Computed values

ZrTi4 intermetallic [I4/m, tetragonal] by DFT (r2SCAN) → mean density of states in a window of roughly ±0.2 eV centred on E_F 1.347 states/eV per atom
YZrB4 [P6/mmm], (11-20) surface, 6.4 Å film by DFT (r2SCAN) → mean density of states in a window of roughly ±0.2 eV centred on E_F 0.504 states/eV per atom
Pt2Ag3 intermetallic [R-3m, rhombohedral], (10-11) face, 9.6-Å-thick slab by optB88-vdW → mean density of states in a window of roughly ±0.2 eV centred on E_F 0.516 states/eV per atom
Nb2BAs [P63/mmc], (11-20) surface, 8.4 Å film by DFT (r2SCAN) → mean density of states in a window of roughly ±0.2 eV centred on E_F 0.509 states/eV per atom
Mg2La3Pt2AuIn [Amm2] by HISS → mean density of states in a window of roughly ±0.2 eV centred on E_F 0.555 states/eV per atom
VAu8 intermetallic [I4/mmm, tetragonal], (001) face, 4.0-Å-thick slab by hybrid DFT (HSE06) (remark: not the ground state) → mean density of states in a window of roughly ±0.2 eV centred on E_F 0.245 states/eV per atom, largest atomic spin magnetic moment 2.720 μB
IrIn3 intermetallic [Cmcm, orthorhombic], (001) face, 8.7-Å-thick slab by DFT (PBEsol) → mean density of states in a window of roughly ±0.2 eV centred on E_F 0.499 states/eV per atom
Sc3RuPt2 intermetallic [P-3m1, trigonal], (10-10) face, 11.8-Å-thick slab by r²SCAN+SOC (remark: doubtful) → mean density of states in a window of roughly ±0.2 eV centred on E_F 0.499 states/eV per atom
PdAuSnBi intermetallic [P3m1, trigonal], (11-20) face, 4.3-Å-thick slab by BLYP → mean density of states in a window of roughly ±0.2 eV centred on E_F 0.526 states/eV per atom
LaAg2Al2 intermetallic [P4/nmm, tetragonal], (100) face, 8.8-Å-thick slab by HSEsol → mean density of states in a window of roughly ±0.2 eV centred on E_F 0.457 states/eV per atom
Ti4C2O [C2/m, monoclinic] by optB88-vdW → mean density of states in a window of roughly ±0.2 eV centred on E_F 0.407 states/eV per atom
Y3Pt2AuZn3 intermetallic, (10-10)-oriented film, thickness: approx. 13 Å by v2-sregTM → mean density of states in a window of roughly ±0.2 eV centred on E_F 0.708 states/eV per atom
WIrRh intermetallic [P21/m, monoclinic], (010) face, 4.3-Å-thick slab by DFT (r2SCAN) → mean density of states in a window of roughly ±0.2 eV centred on E_F 0.961 states/eV per atom
tungsten tantalum arsenide WTaAs3 [C2/m, monoclinic] by HISS → mean density of states in a window of roughly ±0.2 eV centred on E_F 0.270 states/eV per atom
CaCdPb intermetallic [P-62m, hexagonal], (10-10) face, 13.3-Å-thick slab by DFT (LDA) → mean density of states in a window of roughly ±0.2 eV centred on E_F 0.361 states/eV per atom
chromium(III) phosphide, (100)-oriented film, about 9 Å thick, with molybdenum in place of the outermost chromium by hybrid DFT (HSE06) → mean density of states in a window of roughly ±0.2 eV centred on E_F 0.413 states/eV per atom
Sr2Pd intermetallic [I4/mcm, tetragonal], (101) face, 7.6-Å-thick slab by r²SCAN+SOC (remark: doubtful: the cell's symmetry or starting geometry may have kept it from a lower structure) → mean density of states in a window of roughly ±0.2 eV centred on E_F 0.675 states/eV per atom
yttrium germanide YGe [Pnma, orthorhombic], (100) face, 11.8-Å-thick slab by optB86b-vdW → mean density of states in a window of roughly ±0.2 eV centred on E_F 0.719 states/eV per atom
barium strontium copper germanide BaSrCuGe, (11-20)-oriented film, ~9 Å thick, indexed on the ordered crystal's axes, outermost Ba replaced by Li by DFT (PBEsol) → mean density of states in a window of roughly ±0.2 eV centred on E_F 0.579 states/eV per atom, degree of spin polarisation around E_F 3.61 %, largest atomic spin magnetic moment 0.011 μB
Rb2TcCl2I4 (110) surface [C2/m, monoclinic], 18.3-Å-thick slab by r²SCAN+SOC → mean density of states in a window of roughly ±0.2 eV centred on E_F 1.208 states/eV per atom
zirconium carbide Zr3C, (11-20)-oriented film, about 8 Å thick, with tantalum in place of the outermost zirconium by hybrid DFT (HSE06) → mean density of states in a window of roughly ±0.2 eV centred on E_F 0.801 states/eV per atom
Co2PtPd intermetallic [P4/mmm, tetragonal], (110) face, 5.6-Å-thick slab by DFT (r2SCAN) → mean density of states in a window of roughly ±0.2 eV centred on E_F 0.878 states/eV per atom, degree of spin polarisation around E_F -69.95 %, largest atomic spin magnetic moment 2.264 μB
Cu2Sn3, (0001) film, about 13 Å thick, with Al for the outermost Sn by hybrid DFT (HSE06) (remark: doubtful) → mean density of states in a window of roughly ±0.2 eV centred on E_F 0.444 states/eV per atom
Ca3PdIn3Sn2 [P-62m], (10-10) surface, 13.1 Å film by DFT (PBEsol) (remark: doubtful) → mean density of states in a window of roughly ±0.2 eV centred on E_F 0.512 states/eV per atom
rhodium palladium arsenide RhPdAs, (10-10)-oriented film, ~11 Å thick, indexed on the ordered crystal's axes, outermost Pd replaced by Cu by DFT (r2SCAN) → mean density of states in a window of roughly ±0.2 eV centred on E_F 0.410 states/eV per atom
Mg2Pd4Sn3 [C2/m] by hybrid DFT (HSE06) → mean density of states in a window of roughly ±0.2 eV centred on E_F 0.294 states/eV per atom
Rh5Al intermetallic [Cmmm, orthorhombic] by DFT (LDA) → mean density of states in a window of roughly ±0.2 eV centred on E_F 1.154 states/eV per atom
barium platinum antimonide BaPt2Sb2 [C2/m, monoclinic], (110) face, 19.1-Å-thick slab by hybrid DFT (HSE06) → mean density of states in a window of roughly ±0.2 eV centred on E_F 0.399 states/eV per atom
BaAg2Al intermetallic [P63/mmc, hexagonal] by r²SCAN+SOC → mean density of states in a window of roughly ±0.2 eV centred on E_F 0.519 states/eV per atom
europium gold germanide EuAu2Ge2 [I4/mmm, tetragonal] by hybrid DFT (HSE06) → mean density of states in a window of roughly ±0.2 eV centred on E_F 0.264 states/eV per atom, degree of spin polarisation around E_F 4.77 %, largest atomic spin magnetic moment 6.959 μB
Zr5TiZn4 intermetallic [P4/mmm, tetragonal] by r²SCAN+rVV10 → mean density of states in a window of roughly ±0.2 eV centred on E_F 0.672 states/eV per atom
Ti5Cu intermetallic [Cmmm, orthorhombic], (100) face, 8.0-Å-thick slab by DFT (PBEsol) → mean density of states in a window of roughly ±0.2 eV centred on E_F 1.508 states/eV per atom